Simulation summary

At the HISS level, Si on C's site near the interface of SiO2 on the polar faces of 4H-SiC (model 3) (3.8 Å into the 4H-SiC from interface 1, the Si face, (0001), of 4H-SiC against SiO2, at a site bonded to 4 Si) (remark: one site in one model; shallow levels aren't counted) shows a stable charge with the Fermi level at the VBM of 4H-SiC of 1 e and a stable charge with the Fermi level at the CBM of 4H-SiC of 0.00 e.